First-principles data

At the r2SCAN meta-GGA level, AgHg$_2$InSe$_4$ in I$\bar{4}$2m, #121 (-3% biaxial strain in the (001) plane, other dimensions held) (remark: without LO-TO splitting) shows a highest-frequency Γ mode without LO–TO splitting of 219 cm⁻¹.
According to r2SCAN meta-GGA, Cl$_6$NaRb$_2$Tl in R$\bar{3}$, #148 has a density of 3.465 g/cm^3, a nearest-neighbor distance averaged over all atoms of 2.761 Å, an a-axis lattice constant of 7.542 Å, a c-axis lattice parameter of 17.83 Å and an avg. NN distance at the Na site (6 neighbors) of 2.747 Å.
At the HSE06 hybrid DFT level, NiYZn$_4$ in R3m, #160 (on the lattice of YPdZn4) shows a calculated bandgap energy of 0.00 eV.
At the r2SCAN meta-GGA level, BeCd$_3$Se$_2$Te$_2$ in Fmm2, #42 shows a hole effective mass (harmonic mean over directions) of 0.291 m_e, a highest zone-center phonon frequency of the computed cell of 420.6 cm⁻¹ and an enthalpy of mixing ΔH$_{mix}$ from the P$\bar{4}$m2 end members Be$_2$SeTe and Cd$_2$SeTe of 17.46 meV atom⁻¹.